DFT results

With PET-OMat-S (machine-learned potential), we obtain for Sc2PN (P4/mmm) a bulk modulus of 128 GPa.
With DFT (r2SCAN), we obtain for neutral V_Sc (site 4 of 4) in ordered Sc0.875Ga0.125N (C2/m) (supercell size: 32 atoms) an average outward relaxation of the first-neighbor shell around the defect of 0.151 Å and a max. displacement of host atoms of 0.173 Å.
Calculations on Ag4Zn2Al (Cmmm) with DFT-PBEsol (remark: doubtful) yield a density of states within about 0.4 eV of the Fermi energy of 0.277 states/eV per atom.
Calculations on NpAsSe (P4/nmm) with PBEsol+SOC yield a density of states within about 0.4 eV of the Fermi energy of 1.700 states/eV per atom, a maximum local spin moment of 3.148 μB and a max. abs. orbital moment on a single atom of 2.904 μB.
With DFT (r2SCAN), we obtain for Ga_Si (site 4 of 8) in Si8CGe7 (Pm) (doped with 12.5% gallium) a density of states within about 0.4 eV of the Fermi energy of 0.142 states/eV per atom.
Calculations on Hg_Ga (next to 2 Al and 3 Ga) in LaGa6Al (P4/mmm) (1 in every 24 substituted) with r2SCAN+SOC yield a density of states within about 0.4 eV of the Fermi energy of 0.325 states/eV per atom.
Calculations on S_O (site 5 of 8) in MgCdZn6O8 (Pm) (1 in every 16 substituted) with hybrid DFT (HSE06) yield an energy of substitution of 1.7 eV.
With DFT (LDA), we obtain for a free-standing 2D crystal of Hf2PSe2 (R-3m) (number of layers: 2) a cleavage energy of 0.3 J/m².